Task: estimate the B2GP-PLYP-D3(BJ)//ωB97X-D3(BJ) result for the gas-phase dissociative ionization e⁻ + VCl3(OSiMe3) → VCl2(OSiMe3) + Cl⁺ + 2 e⁻ (remark: not checked against measurements).
Answer: reaction threshold energy from thermochemistry at 0 K 16.30 eV

Q: What does DFT-HSE06 give for the Si–La complex (Si(Zr)–La(Zr)) in monoclinic ZrO2 in P21/c (charge 0, spin 1/2, about C1 symmetry, nucleus: O with 1 Si at 1.69 Å, 1 Zr at 2.20 Å and 1 La at 2.55 Å, 2.13 Å from the atom with the most spin) (remark: a lower, rearranged state exists)?
A: The ¹⁷O A-tensor eigenvalue of smallest magnitude is -37.2 MHz, the ¹⁷O A-tensor eigenvalue of intermediate magnitude is -37.8 MHz, the largest-magnitude principal value of the ¹⁷O hyperfine tensor is -164 MHz and the core-polarization contribution to the ¹⁷O isotropic hyperfine coupling constant is 35.3 MHz.

Task: estimate the DFT-PBEsol result for Ti diffusion along the coincidence interface of Ru(0001) with Ti-terminated TiN(111) (16:13 coincidence cell, rotation angle 13.9°, TiN strained by 0.3% and 0.3%) (remark: the same calculation in r2SCAN missed its lab check; an idealized interface).
Answer: energy of the segregated solute minus that at its most stable site in bulk Ru -0.20 eV

Q: What does DFT-r2SCAN give for hafnium at the coincidence-lattice interface between Ru(0001) and the O-terminated (0001) face of α-quartz SiO2 (most compressed Ru site, solute density 1/0.82 nm⁻², coincidence cell 13:4, twist 13.9°, ε(SiO2) = -0.9%, -0.9%) (remark: not checked against measurements; an idealized interface, with no sites tried inside the SiO2)?
A: The segregation energy ΔE_seg from a bulk Ru substitutional site (negative if bound) is -2.95 eV.

Q: What does DFT-r2SCAN give for S on O's site next to interstitial Cu in monoclinic HfO2 in P21/c (charge -1, on the O site with 3 Hf at 2.04 to 2.14 Å)?
A: The net Bader charge of one oxygen atom located 3.6 Å from the centre of the defect is -1.36 e, the net Bader charge of one hafnium atom located 3.8 Å from the centre of the defect is 2.62 e, the net Bader charge of one hafnium atom located 5.0 Å from the centre of the defect is 2.64 e, the net Bader charge of one hafnium atom located 5.2 Å from the centre of the defect is 2.64 e and the net Bader charge of one oxygen atom located 5.2 Å from the centre of the defect is -1.30 e.

Task: estimate the r2SCAN with a full core hole result for an O atom (neighbours Ga at 1.81 Å (which has 4 O), Ga at 1.81 Å (4 O), Zn at 2.07 Å (4 O); 3.29 Å from the defect) at an O vacancy (charge +2; the missing O was bonded to 2 Ga and 1 Zn; nearest metals Ga at 1.6 Å, Ga at 2.0 Å, Zn at 2.0 Å, Zn at 3.0 Å and Zn at 3.4 Å) in amorphous gallium zinc oxide with an atomic Ga:Zn ratio of 1:1 (broadened by 1 eV, energy scale aligned to the experimental peak of ZnO) (remark: such values missed their lab check; a learned potential made the glass; includes a lasting rearrangement of the glass).
Answer: oxygen K-edge XAS onset (0.25 Mb cross-section threshold) 532.62 eV, E_centroid (O K-edge XAS, 528–548 eV) 539.01 eV, oxygen K-edge absorption peak energy (1st of 2 peaks) 536.7 eV and O K-edge absorption peak energy (2nd of 2 peaks) 546.4 eV

Task: estimate the DFT-r2SCAN result for a Ti dopant on a Zn site (Ti(Zn)) in sphalerite (ZnS) (charge +2, atom: S with 1 Ti at 2.29 Å and 3 Zn at 2.46 Å, 2.3 Å from the defect).
Answer: net Bader charge on S in the ground state -0.96 e and change in S Bader charge relative to the perfect crystal -0.02 e

Task: estimate the PBE0-D3(BJ)//ωB97X-D3(BJ) result for the gas-phase dissociative ionization e⁻ + La(OEt)3 → La(OEt)2⁺ + OEt + 2 e⁻ (remark: not checked against measurements; a structure keeps a stray imaginary mode).
Answer: reaction threshold energy from thermochemistry at 0 K 9.12 eV

Task: estimate the r2SCAN+rVV10 with PBEsol's Born charges and ε∞ result for anatase-type TiO2 with 1 Zn on the Ti sublattice and 1 Zn in interstitial positions per 16 formula units (lowest arrangement found in the search, no applied stress, Pmm2, undistorted-anatase axes a ≤ b, single domain at 0 K, clamped lattice) (remark: this method missed its lab check; functionals give different space groups; the cell is polar, so this may be a frozen ferroelectric's response).
Answer: orientationally averaged static dielectric constant 79.9, static dielectric tensor component ε_aa 142, total (electronic + ionic) dielectric constant along b 72.0 and ε_c(0) 26.2

Q: What does PBEsol ΔSCF on r2SCAN+rVV10 geometries give for a C atom (bonded to H and 2 C; one of 3 alike) of intact adsorbed pyridine on fluorinated wurtzite-phase ZnO(10-10) carrying 11.9 F/nm² (at a coverage of 0.75/nm²) (remark: its lab check passed, but had no case like this; the surface is metastable, as it has a lower form; a bond of the surface opens)?
A: The E_B(C 1s) (adsorbate-free surface E_vac = 0, calibrated to one experimental line) is 291.71 eV.

Task: estimate the r2SCAN+rVV10 result for one O atom on free-standing graphene with a four-atom hole (one C and its three neighbours) whose 6 rim atoms each carry one H (in the landing configuration).
Answer: vertical distance from the central plane of the sheet 0.21 Å, O Bader charge -1.06 e, magnetic moment in the PAW sphere of O 0.00 Bohr magnetons, minimum interatomic distance d_min between guest oxygen and the sheet's carbon 1.45 Å, maximum atomic displacement Δr_max within the membrane 2.22 Å and net spin moment 0.00 Bohr magnetons

Task: estimate the rev-vdW-DF2 result for atomic F adsorbed on Ir(111) precovered with 5.8 O per nm² (1.03 nm² cell) (remark: this method missed its lab check on clean surfaces).
Answer: adsorbate binding energy (negative = attractive) -3.71 eV and coverage-induced change in adsorption energy from the clean surface (positive if weaker) -0.07 eV

Q: What does optB88-vdW//rev-vdW-DF2 give for Ru(CO)5 on NH-precovered Ru(0001) (7.5 NH/nm²) (slab area 1.59 × 10⁻¹⁴ cm² per cell) (remark: the same calculation in rev-vdW-DF2 missed its lab check on clean surfaces; a ligand is bound by another atom than usual; an adsorbed state may be short-lived; it may split as it lands; the layer has a lower arrangement that the search missed)?
A: The adsorbate binding energy (negative = attractive) is -4.18 eV and the coverage-induced change in adsorption energy from the clean surface (positive if weaker) is 0.14 eV.

Task: estimate the r2SCAN+rVV10 result for centrosymmetric orthorhombic (Pbcn) HfO2 with La dopants on 6.25% of the metal sites and dopant-compensating vacancies on 1.56% of the O sites (+1% biaxial strain relative to the polar phase's (111) plane, lowest-energy orientation for this phase, one Hf30La2O63 SQS cell).
Answer: Bader charge of La (average) 2.16 e, Bader charge of Hf (average) 2.73 e and Bader charge of O (average) -1.37 e

Task: estimate the ωB97M-V/SMD//B3LYP-D4 result for the third transition state in the aqueous oxidation of the Ge-Si bond of Ge(SiH3)2(OH)-SiH3 (a cluster model of SiGe) by H2O2 with HCl (3 further explicit waters, etchant at 1 mol/L, its parts already together, multistep oxidation; at this point: Ge-O forms, O-O breaks and 2 H transfers).
Answer: Ge-Si Wiberg bond order (bond to the leaving group) 0.21, IAO charge on the central Ge atom 0.06 e, q_IAO(leaving Si) 0.91 e and Wiberg bond index of the forming Ge–O bond 0.14

Q: What does HSE06-D3(BJ)//r2SCAN+rVV10 with a CCSD(T) cluster correction give for the etch step F(g) → F (on the site's neighbour Si), with the surface's Si-Si (the named bond) parted (the first reaction of F• near the Si-Si chain bond of (*Si)(*SiH)SiF2; once the site has reacted with 1 HF) on (110)-oriented silicon in which every top surface atom carries one H atom (simulation box with 1.25 nm² in-plane area) (remark: not checked against measurements)?
A: The ΔE_rxn from isolated reactants to product is -2.95 eV.